Task: estimate the r²SCAN result for TiTa2Mo3 (space group P4/mmm, no. 123).
Answer: calculated bandgap energy 0.00 eV